DFT results

r2SCAN meta-GGA predicts that an iron interstitial defect in low quartz (SiO2) (net spin 3 μB at charge +1 and 4 μB at charge 0, in a metastable form at charge +1) (remark: the spin is unsure; one vibration describes it poorly; from an extrapolated curve; such values missed their lab check) has a SHR in charge state 0, from the geometry of charge state +1 of 78.

DD-r²SCAN gives rhenium on the zirconium site in monoclinic ZrO2 (net spin 1 μB at charge -2 and 0 μB at charge -3) (remark: one charge is never the lowest (negative U); the spin is unsure; one vibration describes it poorly; such values missed their lab check) a SHR in charge state -2, from the geometry of charge state -3 of 42, an accepting-mode phonon energy ħΩ for charge state -2, along the -2/-3 configuration coordinate of 19 meV, a SHR in charge state -3, from the geometry of charge state -2 of 39 and an accepting-mode phonon energy ħΩ for charge state -3, along the -2/-3 configuration coordinate of 24 meV.

HSE06 hybrid DFT predicts that phosphorus on the hafnium site in monoclinic HfO2 in P2_1/c, monoclinic (net spin 0 μB at charge +1 and 1 μB at charge 0, in a metastable form at charge +1) (remark: one charge is never the lowest (negative U); one vibration describes it poorly; from an extrapolated curve; such values missed their lab check) has a SHR in charge state 0, from the geometry of charge state +1 of 100.

HSE06 hybrid DFT gives a rhodium interstitial defect in α-Al2O3 in R-3c, rhombohedral (net spin 1 μB at charge 0 and 0 μB at charge -1) (remark: one vibration describes it poorly; such values missed their lab check) a SHR in charge state 0, from the geometry of charge state -1 of 78, an accepting-mode phonon energy ħΩ for charge state 0, along the 0/-1 configuration coordinate of 21 meV, a SHR in charge state -1, from the geometry of charge state 0 of 60, an accepting-mode phonon energy ħΩ for charge state -1, along the 0/-1 configuration coordinate of 26 meV and a luminescence band width at 0 K for capture of a hole by the defect with charge -1 of 0.56 eV.

r2SCAN meta-GGA predicts that a carbon interstitial defect in β-Si3N4 (net spin 1 μB at charge +1 and 2 μB at charge 0, in a metastable form at charge +1) (remark: a lower electronic state was found; one vibration describes it poorly; from an extrapolated curve; such values missed their lab check) has a SHR in charge state +1, from the geometry of charge state 0 of 16.

r2SCAN meta-GGA gives carbon on the oxygen site in monoclinic Ga2O3 (on the O site with 3 Ga neighbours at a mean 1.87 Å, net spin 0 μB at charge 0 and 1 μB at charge -1) (remark: one vibration describes it poorly; from an extrapolated curve; such values missed their lab check) a SHR in charge state -1, from the geometry of charge state 0 of 62.

DD-r²SCAN gives a cobalt interstitial defect in 4H-SiC (net spin 2 μB at charge +1 and 1 μB at charge 0, in a metastable form at charge 0) (remark: one charge is never the lowest (negative U); one vibration describes it poorly; such values missed their lab check) a SHR in charge state +1, from the geometry of charge state 0 of 42, an accepting-mode phonon energy ħΩ for charge state +1, along the +1/0 configuration coordinate of 25 meV, an accepting-mode phonon energy ħΩ for charge state 0, along the +1/0 configuration coordinate of 23 meV and a luminescence band width at 0 K for capture of a hole by the defect with charge 0 of 0.30 eV.

HISS gives a carbon interstitial defect in AlN (net spin 0 μB at charge +2 and 1 μB at charge +1, in a metastable form at charge +2) (remark: one vibration describes it poorly; such values missed their lab check) a SHR in charge state +2, from the geometry of charge state +1 of 17, an accepting-mode phonon energy ħΩ for charge state +2, along the +2/+1 configuration coordinate of 92 meV, a SHR in charge state +1, from the geometry of charge state +2 of 16 and an accepting-mode phonon energy ħΩ for charge state +1, along the +2/+1 configuration coordinate of 98 meV.